First-principles data

Task: estimate the DFT (PBEsol) result for a 2-atom Pd cluster on bare Si(100), with buckled dimers (p(2×2)) (unreacted with the surface) (remark: the same calculation in r2SCAN+rVV10 missed its lab check; an atom lies within the surface).
Answer: energy of the heaped or upright form less the flat-lying form 0.82 eV

Q: What does DFT (PBEsol) give for Re_3/TiO2(110) (rutile, clean surface) (before reaction with the surface) (remark: the same calculation in r2SCAN+rVV10 missed its lab check; depends on the slab's thickness; the flat form isn't level)?
A: The energy of the heaped or upright form less the flat-lying form is -0.44 eV.

Task: estimate the r2SCAN+rVV10 result for a 3-atom Ag cluster on bare CoSi2(111), ending in a Si-Co-Si trilayer (unreacted with the surface) (remark: this method missed its lab check).
Answer: energy of the heaped or upright form less the flat-lying form 1.29 eV

Q: What does DFT (PBEsol) give for a 4-atom Al cluster on monolayer 1T-HfS2 (unreacted with the surface) (remark: the same calculation in r2SCAN+rVV10 missed its lab check; the flat form isn't level)?
A: The energy of the heaped or upright form less the flat-lying form is -0.18 eV.

Task: estimate the RPBE result for a supported Zn_6 cluster on bare ZrN(100) (before reaction with the surface) (remark: the same calculation in r2SCAN+rVV10 missed its lab check; a larger cell may hold a lower, longer shape; the program warned about an electronic state; the flat form isn't level).
Answer: energy of the heaped or upright form less the flat-lying form 0.09 eV

Task: estimate the r2SCAN+rVV10 result for a 3-atom Mg cluster on θ-TaN(0001) terminated by one monolayer of NH in the next N positions (before reaction with the surface) (remark: this method missed its lab check; rests on an intact structure that is metastable against reacting with the surface; the program warned about an electronic state; the slab's magnetism may be an artefact; an idealized termination).
Answer: energy of the heaped or upright form less the flat-lying form 0.56 eV

Q: What does HSE06+D3(BJ)//r2SCAN+rVV10 give for Nb_4 cluster on the clean α-Al2O3(0001) surface (before reaction with the surface) (remark: the same calculation in r2SCAN+rVV10 missed its lab check; the flat form isn't level)?
A: The energy of the heaped or upright form less the flat-lying form is 1.24 eV.

Q: What does RPBE give for Ni6/Pt(111) (before reaction with the surface) (remark: the same calculation in r2SCAN+rVV10 missed its lab check; the program warned about an electronic state)?
A: The energy of the heaped or upright form less the flat-lying form is 0.68 eV.

Task: estimate the DFT (PBEsol) result for monolayer WS2 with an adsorbed Sn_3 cluster (before reaction with the surface) (remark: the same calculation in r2SCAN+rVV10 missed its lab check).
Answer: energy of the heaped or upright form less the flat-lying form 0.18 eV

Task: estimate the HSE06+D3(BJ)//r2SCAN+rVV10 result for a supported Bi_4 cluster on bare MgO(100) (before reaction with the surface) (remark: the same calculation in r2SCAN+rVV10 missed its lab check).
Answer: energy of the heaped or upright form less the flat-lying form -1.35 eV

Q: What does DFT (PBEsol) give for a 4-atom Bi cluster on bare TiC(100) (unreacted with the surface) (remark: the same calculation in r2SCAN+rVV10 missed its lab check)?
A: The energy of the heaped or upright form less the flat-lying form is 1.22 eV.

Task: estimate the HSE06+D3(BJ)//r2SCAN+rVV10 result for Rh_2 adsorbed on TMS-functionalized α-cristobalite SiO2(101) (2.4 O-TMS and 2.4 OH groups per nm²) (before reaction with the surface) (remark: the same calculation in r2SCAN+rVV10 missed its lab check; may include a change of the surface itself; an atom lies within the surface; the two forms lie at unlike depths, so it's no preference of shape; rests on an intact structure that is metastable against reacting with the surface).
Answer: energy of the heaped or upright form less the flat-lying form 0.88 eV

Task: estimate the r2SCAN+rVV10 in VASP result for monolayer MoTe2 with an adsorbed Al_4 cluster (before reaction with the surface) (remark: this method missed its lab check).
Answer: energy of the heaped or upright form less the flat-lying form 0.46 eV

Q: What does r2SCAN+rVV10 give for a cluster of 3 W atoms on the bare monoclinic ZrO2(-111) surface (before reaction with the surface) (remark: this method missed its lab check; rests on an intact structure that is metastable against reacting with the surface)?
A: The energy of the heaped or upright form less the flat-lying form is 0.52 eV.

Task: estimate the r2SCAN+rVV10 result for a 2-atom Co cluster on bare IrO2(110) (unreacted with the surface) (remark: this method missed its lab check; the thin slab distorts).
Answer: energy of the heaped or upright form less the flat-lying form 2.80 eV

Task: estimate the HSE06+D3(BJ)//r2SCAN+rVV10 result for a 6-atom Bi cluster on β-Si3N4(10-10) with 4.5 NH2 and 4.5 NH per nm² (unreacted with the surface) (remark: the same calculation in r2SCAN+rVV10 missed its lab check).
Answer: energy of the heaped or upright form less the flat-lying form -1.73 eV

Task: estimate the DFT (PBEsol) result for a 4-atom In cluster on Ag(111) (unreacted with the surface) (remark: the same calculation in r2SCAN+rVV10 missed its lab check; a larger cell may hold a lower, longer shape).
Answer: energy of the heaped or upright form less the flat-lying form 0.68 eV